ωB97M-V//r²SCAN+rVV10 run on amorphous SiO2 with 4.1 OH/nm², reaction O-H* + HfCl4 → O-HfCl3* + HCl at a full inhibitor layer of (3-aminopropyl)triethoxysilane (bound by APTES + H* → SiC7H18NO2* + C2H6O; 1.4 per nm²), 1.45 nm² of surface per supercell (remark: not checked against measurements; from a constrained structure, not a true saddle; one patch of a glass that a learned potential made; the products lie above the transition state; the slab has a lower form) finished: transition-state energy relative to the separated reactants = -0.89 eV, shift of the transition-state energy by the inhibitor, inhibited less uninhibited surface, each at its best site = -0.17 eV